DFT results

Compound  Space group  Method  Average distance between Te and its 2 nearest neighbours [angstrom]
Ga4TeSe5  P1, #1  HSE06  2.534
Ag2B2Te3Se  C2, #5  HSE06  2.295